Calculated properties

AlIn3S8Tl4 (P4/nbm) by a search for surface states (r²SCAN+rVV10) => calculated reach of empty surface states into the gap 0.00 eV, calculated reach of filled surface states into the gap 0.00 eV, calculated part of the gap that surface states fill 0.00 eV